Compound, Space group, Functional, Result, measured
Tl2InI3, Immm, r2SCAN+rVV10 shifted to the HSE06 gap, refractive index along the a axis at 589 nm 2.81; RI at 589 nm (along b) 2.83; refractive index along the c axis at 589 nm 2.81, -
MnIn2SeS3, P1, r2SCAN+rVV10 shifted to the HSE06 gap, principal refractive index at 589 nm (axis inclined 53° to c) 2.55; refractive index for 589 nm light polarised at an angle of 37° to the b-axis 2.58; principal refractive index at 589 nm (axis inclined 38° to c) 2.60, -
Bi24O33(AsO4)2, P222, r2SCAN shifted to the HSE06 gap, refractive index along the a axis at 589 nm 2.40; RI at 589 nm (along b) 2.42; refractive index along the c axis at 589 nm 2.38, -
C10H18P2Sn, "C2/c, monoclinic", r2SCAN+rVV10 shifted to the HSE06 gap, index of refraction at 589 nm approximately perpendicular to the bc-plane 1.93; principal refractive index at 589 nm (axis inclined 9° to c) 2.09; RI at 589 nm (along b) 2.17, -
AcIO5, C2/c, r2SCAN shifted to the HSE06 gap, RI at 589 nm (along b) 1.90; principal refractive index at 589 nm (axis inclined 4° to c) 1.94; index of refraction at 589 nm approximately perpendicular to the bc-plane 1.94, -
NaGdF4, I41/amd, r2SCAN shifted to the HSE06 gap, ordinary refractive index at 589 nm 1.47; refractive index along the c axis at 589 nm 1.48, "NaGdF4 (hexagonal, P-6): refractive index 1.483 (in the basal plane), refractive index 1.507 (along c)"
CaP (calcium phosphide), "P-62m, hexagonal", r2SCAN shifted to the HSE06 gap, ordinary refractive index at 589 nm 2.82; refractive index along the c axis at 589 nm 3.72, -
NaBiF4 (sodium bismuth fluoride), "P4/mmm, tetragonal", r2SCAN shifted to the HSE06 gap with spin–orbit coupling, ordinary refractive index at 589 nm 1.72; refractive index along the c axis at 589 nm 1.69, -
BiFeF6 (bismuth iron fluoride), "R-3, rhombohedral", r2SCAN+U shifted to the HSE06 gap, ordinary refractive index at 589 nm 1.67; refractive index along the c axis at 589 nm 1.69, -
GeP2S6, "R3, rhombohedral", r2SCAN+rVV10 shifted to the HSE06 gap, ordinary refractive index at 589 nm 3.14; refractive index along the c axis at 589 nm 2.71, -
Br5Cs2ISi, "I4mm, tetragonal", r2SCAN+rVV10 shifted to the HSE06 gap, ordinary refractive index at 589 nm 1.97; refractive index along the c axis at 589 nm 2.04, -
O6PbRaTiZr, "P4mm, tetragonal", r2SCAN shifted to the HSE06 gap, ordinary refractive index at 589 nm 2.27; refractive index along the c axis at 589 nm 2.26, -
BaCu2(PO4)2·H2O, P212121, r2SCAN shifted to the HSE06 gap, refractive index along the a axis at 589 nm 1.75; RI at 589 nm (along b) 1.76; refractive index along the c axis at 589 nm 1.75, -
tundrite-(Ce) (C2Ce2Na2O12SiTi), -, r2SCAN+U shifted to the HSE06 gap, "n(589 nm, E nearly ⊥ ac) 1.77; refractive index at 589 nm for light polarized nearly perpendicular to the ab plane 1.80; 589 nm refractive index along an indicatrix axis inclined at 6° to a 1.85", -
Na2Tl2PdO6, C2/m, r2SCAN shifted to the HSE06 gap, refractive index at 589 nm for light polarized nearly perpendicular to the ab plane 2.17; 589 nm refractive index along an indicatrix axis inclined at 3° to a 2.51; RI at 589 nm (along b) 2.56, -
FeH10O16P4, "P-1, triclinic", r2SCAN+U+rVV10 shifted to the HSE06 gap, principal refractive index at 589 nm (axis inclined 35° to c) 1.55; refractive index for 589 nm light polarised at an angle of 23° to the b-axis 1.60; 589 nm refractive index along an indicatrix axis inclined at 31° to a 1.62, -